Calculated properties

SrCaRh2In4 (space group Amm2, no. 38) by r2SCAN -> width of the hyperbolic region 0.00 eV, mean imaginary part of the interband dielectric function from 800 to 2500 nm 29
Tl3PaPu3Se8 (space group R-3m, no. 166) by r²SCAN+rVV10 shifted to the HSE06 gap -> real part of the refractive index at 589 nm with the electric field perpendicular to c 2.79, refractive index at 589 nm for light polarized along c 2.50
In2CrF4 (space group P2/m) by r²SCAN+U+rVV10 -> average Bader charge of In 0.78 e, average Bader charge of Cr 1.65 e, average Bader charge of F -0.80 e
Sc3Au2 (space group P4/mbm, no. 127) by r2SCAN -> calculated VBM–CBM gap 0.00 eV
Y8NSe4S3 (space group R-3m, no. 166) by r2SCAN -> electron occupation of the 4d subshell per yttrium atom 1.9, Y 4d-band center vs. EF (occupied states) -3.41 eV, electron occupation of the 2p subshell per nitrogen atom 4.1, N 2p-band center vs. EF (occupied states) -4.14 eV, electron occupation of the 4p subshell per selenium atom 4.7, Se 4p-band center vs. EF (occupied states) -4.74 eV
CrW3(PO4)6 (space group P1, no. 1) by r²SCAN+U -> average volume of chromium atoms by Bader partitioning 7.5 Å^3, average volume of tungsten atoms by Bader partitioning 9.6 Å^3, average volume of phosphorus atoms by Bader partitioning 2.8 Å^3, average volume of oxygen atoms by Bader partitioning 16.0 Å^3
HfCr3Pt12 (space group P4/mmm, no. 123) by r2SCAN -> total spin magnetic moment with spin-orbit coupling 9.15 μB per formula unit
Li2AuSb (space group F-43m) by r2SCAN -> bulk modulus K 61 GPa
ZnWO4 (space group P21/c, no. 14) by r2SCAN -> electron occupation of the 3d subshell per zinc atom 9.9, occupied Zn 3d band center relative to the valence band maximum -4.49 eV, electron occupation of the 5d subshell per tungsten atom 3.0, occupied W 5d band center relative to the valence band maximum -4.87 eV, electron occupation of the 2p subshell per oxygen atom 5.0, occupied O 2p band center relative to the valence band maximum -3.13 eV
C14 Laves phase Mo2Ni3Si by r2SCAN -> minimum Ni–Ni interatomic distance 2.32 Å, nearest-neighbour Ni–Si distance 2.33 Å, nearest-neighbour Mo–Ni distance 2.71 Å
Cu2FeCrO4 (space group P-3m1, no. 164) by r²SCAN+U shifted to the HSE06 gap -> real part of the refractive index at 589 nm with the electric field perpendicular to c 2.87, refractive index at 589 nm for light polarized along c 2.65
Eu3GdAl8 (space group R3m, no. 160) by r2SCAN -> worst-axis resistivity scaling figure of merit ρ0 × λ 48.3 ×10⁻¹⁶ Ω m²